DFT results

the reaction Ru(acac)2(CO)2* → Ru(CH3C(O)CHC(CH2)O)(acac)(CO)2* + H* on Ru(10-15) precovered with 5.9 O per nm² (1.69 nm² cell, acac: acetylacetonate) was studied in harmonic transition-state theory on r²SCAN+rVV10//rev-vdW-DF2 (remark: the same calculation in rev-vdW-DF2 missed its lab check on clean surfaces' barriers; the layer rearranges into a higher form than its reference, and a lower one may exist; the search may have missed a lower arrangement of the layer; may be too fast, as any rise to the separated fragments isn't counted), where its log10 of the rate constant of the forward reaction in s⁻¹ at 200 °C equals 2.7, its log10 of the rate constant of the forward reaction in s⁻¹ at 300 °C equals 4.5, its log10 of the rate constant of the forward reaction in s⁻¹ at 400 °C equals 5.8 and its log10(s_r) at 300 °C, with s_r the reactive sticking coefficient without blocking by the layer equals 0.0.
An ordered monolayer of the alkene C8H3F5 (Si-H* + R-CH=CH2 → Si-CH2CH2R*, R = pentafluorophenyl) on H-terminated Si(111) (one H per surface Si atom) (3.13 molecules per nm², 2 per cell) was studied in rev-vdW-DF2 (remark: this kind of calculation missed its lab check; such changes were mostly too negative), where its work function change upon coating (vacuum level shift, no band bending) equals 0.91 eV.
Within r²SCAN, a Ga dangling bond (backed by two As and one O) with Ge in place of the Ga near the interface of Al2O3 on cation-terminated In0.5Ga0.5As(001) (0.3 Å into the In0.5Ga0.5As from interface 2, the lower cation-terminated (001) face of In0.5Ga0.5As against Al2O3) (remark: one site in one model; shallow levels aren't counted) is found to have a charge state stable throughout the band gap of In0.5Ga0.5As of 0.00 e.
Rhenium on the aluminum site (ReAl) in normal spinel magnesium aluminium oxide was studied in DD-RSH-CAM (remark: spin-orbit coupling matters here, and is left out; less sure for a partly filled d or f shell; the host's gap may be too wide), where its triple donor level (3+/2+) above E_v equals 1.74 eV, its triple donor level (3+/2+) below E_c equals 7.50 eV, its double donor level (2+/+) above E_v equals 2.69 eV, its double donor level (2+/+) below E_c equals 6.55 eV, its donor level (+/0) above E_v equals 6.07 eV and its donor level (+/0) below E_c equals 3.16 eV.
Within HSE06 on r²SCAN+rVV10 geometries, sphalerite-structure AlN:(In,Gd) with 4.17 at.% In and 4.17 at.% Gd relative to all cations (stress-free, one quasi-random Al44In2Gd2N48 cell) (remark: not checked against measurements; 4f levels left out) is found to have a ΔE_v relative to wurtzite (anion alignment) of -0.04 eV and a CBM offset from the wurtzite phase with alignment at the anions of -0.60 eV.
the gas-phase ligand exchange NbH3Cp2 + SiH2Cl2 → NbH2Cp2Cl + SiH3Cl was studied in ωB97X-D3(BJ), where its entropy of reaction at 298 K and 1 bar equals -0.5 J/(mol K) and its zero-point vibrational energy contribution to the heat of reaction equals 0.5 kJ/mol.
A hydrogen interstitial next to germanium on the silicon site (H_{i}–Ge_{Si}) in β-trisilicon tetranitride (P63/m) (net spin 0 μB at charge +1 and 1 μB at charge 0) was studied in HISS (remark: it has rearranged away from the named sites; one charge is never the lowest (negative U)), where its ΔQ in the one-dimensional configuration coordinate diagram (+1/0) equals 11.19 amu^½ Å and its largest atomic displacement between the +1 and 0 charge states equals 1.33 Å.
An O atom (bonded to 2 Ga and 1 Zn; 3.60 Å from the defect) at interstitial H (charge +1; as a hydroxyl; nearest metals Ga at 2.4 Å, Ga at 2.5 Å, Zn at 2.6 Å, Zn at 2.7 Å and Ga at 2.9 Å) in amorphous In-Ga-Zn oxide (In:Ga:Zn = 1:3:6) was studied in HSE06 on r²SCAN geometries (remark: such values missed their lab check; a learned potential made the glass), where its ¹⁷O QCC (C_Q) equals 5.02 MHz.
Within HSE06, vacant O site in amorphous Sn–Zn oxide (Sn:Zn = 2:1) (remark: a learned potential made the glass; not checked against measurements; the RPA puts such levels lower in energy; some of its traps are shallow in r2SCAN, and may ionise in a larger cell) is found to have a σ of ε(+2/0) over sites of 0.45 eV, a std. dev. of ε(+2/0) across sites, each charge state taken after any hop to lower energy of 0.45 eV and a site-to-site spread (SD) of the +2/0 CTL, both charge states held at one site of 0.25 eV.
S on O's site next to Zr on Si's site in alpha-quartz SiO2 (P3221) (charge +1, spin 1/2, about C1 symmetry, nucleus: S with 1 Si at 2.13 Å and 1 Zr at 2.75 Å, part of the defect and with the most spin) was studied in HSE06 (remark: the isotropic part lacks core polarization), where its ³³S A-tensor eigenvalue with the smallest absolute value equals -64.0 MHz, its principal component of A(³³S) with the second-largest magnitude equals -65.7 MHz and its largest-magnitude principal component of A(³³S) equals 187 MHz.
A surface O atom (bonded to H and 2 Zn; 0.1 Å above the adsorbate-free surface's top heavy atom; one of 2 alike) beside the adsorbed product of the step O-H* + Sn(tBu)(NMe2)3 → O-Sn(tBu)(NMe2)2* + HNMe2 on hydroxylated wurtzite ZnO(0001), with 5.6 bridging OH per nm² (coverage 0.92 per nm²) was studied in r²SCAN ΔSCF on r²SCAN+rVV10 geometries (remark: its lab check passed, but had no case like this; the slab has an unscreened polarization field; the slab's own field lowers the top's lines by roughly 0.2 eV against the substrate's; the product may have lower forms), where its O 1s core-level binding energy (CLBE, from the surface's pre-adsorption vacuum level, aligned to one measured peak) equals 534.01 eV, its binding energy offset of the oxygen 1s photoemission peak from the substrate's own peak equals 0.74 eV and its initial-state part of BE(O 1s) − BE(substrate O 1s) equals -0.19 eV.
Within r²SCAN on r²SCAN+rVV10 geometries, a C atom (in CH3; bonded to 3 H, and to 3 W of the surface; one of 2 alike) of the adsorbed product of the step AlMe2* → AlMe* + Me* (earlier: AlMe3 monomer dissociates at its bond to Me) on clean (110) surface of tungsten (coverage 0.88 per nm²) (remark: the product may have lower forms) is found to have a ground-state q_Bader(C) of -0.67 e, a Bader charge on C in the core-hole state, including the charge of the hole of -1.31 e and an extra electrons in the adsorbate's Bader volumes with the core hole relative to the ground state (overestimate of charge transfer) of 0.63.